DFT results

When the etch step SF4(g) → F (on 3 Mo) + SF3 (near the surface, with no covalent bond to it) (SF4 breaking its S-F bond) on single-layer MoS2 with one upper-sublayer S vacancy per 16 upper-sublayer S atoms (1.40 nm² slab model) is calculated with transition-state theory on HSE06-D3(BJ)//r2SCAN+rVV10 (remark: not checked against measurements; the path was followed in a higher electronic state), the log10(r/s⁻¹) for barrier crossing per vacant site from the gas at 1 Torr and 25 °C is -5.9, the log10(r/s⁻¹) for barrier crossing per vacant site from the gas at 1 Torr and 250 °C is -2.5, the log10(r/s⁻¹) for barrier crossing per vacant site from the gas at 1 Torr and 600 °C is -0.5, the base-10 logarithm of the first-order rate constant in s⁻¹ for reaction of the adsorbed reactant at 25 °C is -0.8, the base-10 logarithm of the first-order rate constant in s⁻¹ for reaction of the adsorbed reactant at 250 °C is 4.9 and the base-10 logarithm of the first-order rate constant in s⁻¹ for reaction of the adsorbed reactant at 600 °C is 7.9.